Q: What does r2SCAN give for PdPtCuIn [I-4m2]?
A: The states at the Fermi level per eV per atom of its element (Pd 4d) is 0.14, the states at the Fermi level per eV per atom of its element (Pt 5d) is 0.15, the states at the Fermi level per eV per atom of its element (Cu 3d) is 0.11, the states at the Fermi level per eV per atom of its element (In 5s) is 0.061 and the states at the Fermi level per eV per atom of its element (In 5p) is 0.27.

Task: estimate the r2SCAN result for TmCuW₂O₈ [P2/c, monoclinic].
Answer: shear modulus 42.3 GPa, Young's modulus 113 GPa, Poisson ratio 0.34, density 8.45 g/cm³, hydrostatic bulk modulus 105 GPa and universal anisotropy index 1.6

Task: estimate the r2SCAN result for MnFe₅ [Cmmm, orthorhombic].
Answer: states at the Fermi level 0.76 per eV per atom

Task: estimate the r2SCAN+SOC result for paracostibite (CoSbS).
Answer: r2SCAN gap with the coupling 0.51 eV
Measurements on CoSbS (Pbca) find a band gap of 0.69 eV (undoped, from high-temperature resistivity, Arrhenius fit of resistivity).

Q: What does r2SCAN+rVV10 give for SiOCl₂ [P1̄, triclinic]?
A: The electrons per atom (filled shells, Si 3p) is 1.0, the band centre from the valence band top (filled shells, Si 3p) is -4.00 eV, the electrons per atom (filled shells, O 2p) is 5.1, the band centre from the valence band top (filled shells, O 2p) is -3.37 eV, the electrons per atom (filled shells, Cl 3p) is 5.3 and the band centre from the valence band top (filled shells, Cl 3p) is -1.47 eV.

Q: What does r2SCAN give for Rh₃Ir [Cmmm, orthorhombic]?
A: The states at the Fermi level per eV per atom of its element (Rh 4d) is 1.14 and the states at the Fermi level per eV per atom of its element (Ir 5d) is 1.04.

Task: estimate the r2SCAN+U+rVV10 result for KPbTiCl₆ [Cc, monoclinic].
Answer: nearest neighbours (Ti–Cl) 2.37 Å, nearest neighbours (Pb–Cl) 2.80 Å and nearest neighbours (K–Cl) 3.06 Å

Q: What does r2SCAN give for ScNi₃CuB [P6/mmm, hexagonal]?
A: The volume is 11.7 Å³/atom.

Task: estimate the r2SCAN result for Ag5In2F12 [C2/m].
Answer: distance to the next valence band of its spin 0.25 eV

Task: estimate the r2SCAN result for PtCu14Zn [Amm2].
Answer: electrons per atom (filled shells, Pt 5d) 9.3, band centre from the Fermi level (filled shells, Pt 5d) -3.68 eV, electrons per atom (filled shells, Cu 3d) 9.8, band centre from the Fermi level (filled shells, Cu 3d) -2.93 eV, electrons per atom (filled shells, Zn 3d) 10 and band centre from the Fermi level (filled shells, Zn 3d) -7.66 eV

Q: What does r2SCAN give for WRh₂ [Pnma, orthorhombic]?
A: The interband ε2 (0.5 eV) is 98, the interband ε2 (0.75 eV) is 70, the interband ε2 (1 eV) is 52, the interband ε2 (1.25 eV) is 43, the interband ε2 (1.5 eV) is 41 and the interband ε2 (2 eV) is 39.

Task: estimate the r2SCAN+rVV10 result for EuIn₂As₂ [P6₃/mmc, hexagonal].
Answer: states at the Fermi level per eV per atom of its element (Eu 5d) 0.018, states at the Fermi level per eV per atom of its element (Eu 4f) 0.028, states at the Fermi level per eV per atom of its element (In 5s) 0.010, states at the Fermi level per eV per atom of its element (In 5p) 0.003, states at the Fermi level per eV per atom of its element (As 4s) 0.003 and states at the Fermi level per eV per atom of its element (As 4p) 0.010